According to r2SCAN+rVV10, Sn2PoSe6 [C2/m] has an ionisation energy of the monolayer of 6.20 eV, an electron affinity of an isolated layer of 5.06 eV, a geometric thickness of one layer (without vdW radii) of 3.33 Å, an interlayer distance in the bulk crystal of 6.29 Å and a shortest interlayer contact of 3.61 Å.
According to r2SCAN+rVV10, ZrTe2S6 [C2/m] has an ionisation energy of the monolayer of 6.16 eV, an electron affinity of an isolated layer of 4.90 eV, a geometric thickness of one layer (without vdW radii) of 3.04 Å, a monolayer strain on release from the crystal of 0.0 %, an interlayer distance in the bulk crystal of 5.95 Å and a shortest interlayer contact of 3.63 Å.
At the r2SCAN+rVV10 level, Pb2CdI6 [P-31m] shows an ionisation energy of the monolayer of 6.51 eV, an electron affinity of an isolated layer of 3.64 eV, a geometric thickness of one layer (without vdW radii) of 3.62 Å, a monolayer strain on release from the crystal of 0.0 %, an interlayer distance in the bulk crystal of 7.02 Å and a shortest interlayer contact of 4.18 Å.
According to r2SCAN+rVV10, Ta2VSe6 [C2/m] has an ionisation energy of the monolayer of 5.32 eV, an electron affinity of an isolated layer of 5.21 eV, a geometric thickness of one layer (without vdW radii) of 3.32 Å, an interlayer distance in the bulk crystal of 6.36 Å and a shortest interlayer contact of 3.75 Å.
According to r2SCAN+rVV10, Ac2CdBr8 [C2/m] has an ionisation energy of the monolayer of 7.32 eV, an electron affinity of an isolated layer of 3.51 eV, a geometric thickness of one layer (without vdW radii) of 4.51 Å, an interlayer distance in the bulk crystal of 6.49 Å and a shortest interlayer contact of 3.76 Å.
According to r2SCAN+rVV10, ZrSnF6 [Cmme] has an ionisation energy of the monolayer of 6.94 eV, an electron affinity of an isolated layer of 1.77 eV, a geometric thickness of one layer (without vdW radii) of 5.18 Å, an interlayer distance in the bulk crystal of 5.23 Å and a shortest interlayer contact of 2.77 Å.
At the r2SCAN+rVV10 level, TiSn2Se6 [C2/m] shows an ionisation energy of the monolayer of 6.00 eV, an electron affinity of an isolated layer of 5.72 eV, a geometric thickness of one layer (without vdW radii) of 3.16 Å, a monolayer strain on release from the crystal of -0.2 %, an interlayer distance in the bulk crystal of 6.24 Å and a shortest interlayer contact of 3.75 Å.
At the r2SCAN+rVV10 level, TlGa2PaCl8 [P2/m] shows an ionisation energy of the monolayer of 6.43 eV, an electron affinity of an isolated layer of 5.25 eV, a geometric thickness of one layer (without vdW radii) of 3.10 Å, an interlayer distance in the bulk crystal of 5.19 Å and a shortest interlayer contact of 3.41 Å.
According to r2SCAN+rVV10, CdSnBr4 [C2/m] has an ionisation energy of the monolayer of 6.41 eV, an electron affinity of an isolated layer of 3.54 eV, a geometric thickness of one layer (without vdW radii) of 3.31 Å, an interlayer distance in the bulk crystal of 6.29 Å and a shortest interlayer contact of 3.79 Å.
According to r2SCAN+rVV10, Pt2TiS6 [C2/m] has an ionisation energy of the monolayer of 6.28 eV, an electron affinity of an isolated layer of 5.30 eV, a geometric thickness of one layer (without vdW radii) of 2.81 Å, a monolayer strain on release from the crystal of 0.0 %, an interlayer distance in the bulk crystal of 5.75 Å and a shortest interlayer contact of 3.57 Å.
At the r2SCAN+rVV10 level, SnGe2I6 [C2/m] shows an ionisation energy of the monolayer of 5.81 eV, an electron affinity of an isolated layer of 3.67 eV, a geometric thickness of one layer (without vdW radii) of 3.73 Å, a monolayer strain on release from the crystal of 0.0 %, an interlayer distance in the bulk crystal of 7.02 Å and a shortest interlayer contact of 4.05 Å.
At the r2SCAN+rVV10 level, LuTeCl [Pmmn] shows an ionisation energy of the monolayer of 5.35 eV, an electron affinity of an isolated layer of 3.87 eV, a geometric thickness of one layer (without vdW radii) of 5.58 Å, an interlayer distance in the bulk crystal of 7.77 Å and a shortest interlayer contact of 3.88 Å.
At the r2SCAN+rVV10 level, antimony phosphate [P21/m] shows an ionisation energy of the monolayer of 6.98 eV, an electron affinity of an isolated layer of 1.95 eV, a geometric thickness of one layer (without vdW radii) of 3.13 Å, an interlayer distance in the bulk crystal of 5.05 Å and a shortest interlayer contact of 2.88 Å.